Relaxed structures from a DFT study of a regular Zr-O bond near the interface of orthorhombic Hf0.5Zr0.5O2(100) on amorphous SiO2

They can include metastable forms and reference structures, such as a clean host or a free molecule. Learned potentials proposed many of the starting structures, and made any amorphous part.

A reaction's end (H2Hf25O174Si37Zr25), relaxed in HSE06:
263
Lattice="11.3069 0 0 0.0483 11.343 0 0 0 25.8547" pbc="T T T"
O 9.689 7.97 0.015
O 11.212 10.236 0.042
O 2.879 5.997 0.149
O 6.751 1.051 0.174
O 4.949 7.646 0.236
O 9.321 1.878 0.287
O 0.349 6.77 0.311
O 7.267 8.837 0.259
O 4.904 4.128 0.398
O 2.457 10.922 0.386
Zr 2.412 1.819 0.961
Zr 9.121 4.109 0.951
Hf 1.097 4.968 0.964
Hf 3.56 9.3 1.087
Zr 11.3 8.578 1.197
Zr 4.646 5.833 1.292
Zr 6.84 10.68 1.287
Hf 10.468 0.584 1.433
Hf 5.912 2.773 1.355
Hf 8.228 7.383 1.4
O 8.798 10.732 1.744
O 4.244 1.604 1.783
O 10.916 3.7 1.841
O 6.588 6.194 1.865
O 1.859 8.446 1.897
O 7.688 3.311 2.419
O 2.016 3.387 2.448
O 5.326 10.072 2.41
O 0.936 1.072 2.453
O 3.197 5.567 2.643
O 8.886 5.598 2.583
O 9.911 7.913 2.556
O 6.474 1.008 2.739
O 4.155 7.9 2.664
O 11.034 10.213 2.684
O 0.707 6.136 2.925
O 5.293 4.035 2.99
O 7.493 8.678 2.954
O 3.024 10.723 3.015
O 9.799 1.617 3.089
Zr 4.6 0.495 3.615
Zr 0.258 2.831 3.614
Zr 7.059 5.101 3.645
Zr 2.423 7.308 3.617
Zr 9.274 9.676 3.719
Hf 7.956 1.799 4.007
Hf 3.431 4.063 4.01
Hf 10.309 6.283 4.013
Hf 5.657 8.574 3.96
Hf 1.265 10.861 3.977
O 3.523 1.978 4.46
O 10.356 4.233 4.508
O 5.843 6.522 4.468
O 1.273 8.782 4.506
O 8.115 11.09 4.518
O 0.523 1.262 5.015
O 7.304 3.542 5.036
O 9.581 8.075 5.048
O 5.075 10.328 5.021
O 2.764 5.799 5.11
O 1.694 3.532 5.231
O 8.484 5.803 5.216
O 6.204 1.275 5.33
O 3.959 8.063 5.263
O 10.73 10.352 5.257
O 6.982 8.812 5.649
O 9.193 2.015 5.713
O 4.698 4.253 5.696
O 0.206 6.522 5.701
O 2.498 11.082 5.698
Zr 2.316 1.785 6.28
Zr 9.119 4.058 6.285
Zr 4.578 6.328 6.276
Zr 0.086 8.612 6.265
Zr 6.865 10.87 6.275
Hf 10.377 0.617 6.588
Hf 5.86 2.866 6.645
Hf 8.128 7.411 6.579
Hf 3.66 9.668 6.604
Hf 1.373 5.12 6.655
O 10.957 3.981 7.147
O 6.426 6.238 7.101
O 1.931 8.578 7.139
O 4.136 1.746 7.189
O 8.682 10.834 7.166
O 0.841 1.111 7.574
O 9.899 7.945 7.628
O 5.413 10.228 7.641
O 7.627 3.422 7.674
O 3.153 5.656 7.686
O 8.77 5.685 7.841
O 11.034 10.205 7.812
O 4.283 7.971 7.859
O 6.518 1.149 7.971
O 1.989 3.39 7.952
O 9.783 1.76 8.323
O 0.77 6.287 8.319
O 7.526 8.571 8.284
O 5.248 3.97 8.395
O 3.088 10.821 8.364
Zr 0.163 2.864 8.936
Zr 6.94 5.213 8.892
Zr 2.514 7.43 8.872
Zr 9.221 9.724 8.869
Zr 4.752 0.632 8.954
Hf 1.232 10.802 9.13
Hf 10.226 6.412 9.161
Hf 7.958 1.914 9.308
Hf 5.715 8.712 9.269
Hf 3.445 4.03 9.358
O 5.756 6.632 9.712
O 1.22 8.755 9.659
O 10.368 4.385 9.763
O 3.577 1.973 10.008
O 8.338 11.276 9.959
O 0.666 1.203 10.081
O 9.6 8.142 10.228
O 5.203 10.476 10.238
O 7.34 3.697 10.314
O 2.751 5.822 10.253
O 10.734 10.359 10.343
O 8.429 5.956 10.419
O 3.899 8.209 10.527
O 1.635 3.533 10.64
O 6.25 1.461 10.656
O 9.361 2.218 10.908
O 7.093 8.975 10.864
O 4.742 4.345 11.035
O 11.328 6.544 11
O 2.28 10.857 11.093
Zr 9.07 4.234 11.441
Zr 4.466 6.432 11.445
Zr 0.111 8.644 11.435
Zr 2.184 1.552 11.497
Hf 9.999 0.421 11.612
Zr 6.754 10.961 11.701
Hf 1.25 5.264 11.837
Hf 8.209 7.543 11.796
Hf 5.993 3.061 12.111
O 6.348 6.469 12.253
O 1.802 8.266 12.29
Hf 3.325 9.537 12.338
H 7.869 3.135 12.517
O 10.867 3.999 12.486
O 0.258 1.47 12.602
O 8.446 11.296 12.586
O 3.018 5.855 12.826
O 9.865 8.058 12.908
O 10.867 10.252 12.909
O 3.404 0.962 12.997
O 6.052 1.314 13.143
O 8.529 5.577 13.055
O 5.155 10.443 13.087
O 4.574 7.874 13.157
O 1.861 3.28 13.273
Si 0.256 2.869 13.388
O 7.263 8.527 13.369
O 4.461 3.381 13.522
Si 6.086 7.487 13.568
Si 4.762 0.551 13.782
O 0.806 5.857 13.754
Si 10.287 9.203 14.014
O 6.81 3.991 14.194
O 2.666 9.881 14.195
Si 2.273 6.146 14.311
Si 3.129 3.516 14.363
Si 7.676 5.379 14.428
O 11.008 2.716 14.847
H 6.086 3.826 14.818
O 6.517 6.498 14.794
O 0.276 8.714 14.824
O 2.9 4.907 15.149
O 9.165 9.528 15.135
O 2.511 7.457 15.201
Si 1.839 8.938 15.191
O 4.763 0.718 15.412
O 2.873 2.402 15.512
O 8.668 5.268 15.677
O 0.423 0.361 15.968
Si 11.083 1.815 16.181
Si 4.125 1.876 16.375
O 5.127 3.183 16.536
O 9.542 1.593 16.605
O 9.64 7.474 16.715
Si 9.218 9.035 16.691
O 1.745 9.563 16.704
Si 9.48 5.894 16.922
O 10.851 5.068 17.134
Si 0.565 10.576 17.148
O 0.57 2.686 17.281
O 7.543 3.088 17.356
O 10.418 9.874 17.388
O 7.778 9.222 17.462
Si 6.089 3.599 17.788
O 3.707 1.45 17.883
Si 8.745 2.17 17.877
Si 11.125 3.823 18.148
O 6.175 5.174 18.174
O 8.734 5.607 18.309
O 0.836 0.047 18.514
O 8.127 0.938 18.695
O 9.785 3.085 18.721
Si 7.068 8.957 18.925
O 5.577 2.776 19.069
Si 7.367 5.844 19.091
O 5.454 9.084 19.204
O 7.306 7.422 19.315
Si 4.267 1.877 19.36
O 0.714 4.289 19.378
O 1.279 6.878 19.687
O 7.778 9.989 19.947
Si 8.474 0.073 20.009
O 0.593 9.369 19.994
Si 0.339 10.946 19.972
O 4.717 0.558 20.145
O 10.09 11.215 20.13
O 3.303 2.684 20.395
Si 1.181 5.424 20.394
O 3.086 8.689 20.432
O 7.452 5.108 20.512
Si 1.541 8.222 20.555
Si 4.686 8.792 20.626
O 2.652 5.115 20.947
O 1.015 0.398 21.155
O 8.023 0.933 21.272
O 5.086 4.345 21.268
O 5.22 7.454 21.369
Si 3.567 3.91 21.459
Si 4.695 0.176 21.724
O 0.194 5.515 21.676
O 5.04 9.946 21.707
Si 6.577 4.624 21.772
O 1.007 7.96 22.066
O 7.23 3.265 22.321
O 3.279 0.458 22.383
O 5.776 1.046 22.546
Si 7.26 1.666 22.452
Si 1.702 0.639 22.58
Si 0.439 6.636 22.828
O 6.482 5.776 22.903
Si 5.465 7.039 22.918
O 3.337 3.662 23.044
O 1.374 2.11 23.168
O 4.081 6.711 23.659
O 10.39 6.757 23.688
O 1.261 10.896 23.686
O 8.105 1.377 23.803
O 1.615 6.26 23.848
O 6.171 8.241 23.762
Si 2.483 2.833 24.149
Si 2.824 6.961 24.678
O 3.294 1.724 24.975
O 2.664 8.482 25.19
Si 7.942 1.889 25.3
Si 10.195 6.43 25.28
Si 5.881 8.679 25.271
Si 1.155 11.077 25.271
O 1.859 3.565 25.507
O 10.689 4.79 25.537
O 7.451 3.39 25.647
O 5.216 10.101 25.66
O 0.592 1.198 25.785
O 8.649 5.882 25.828
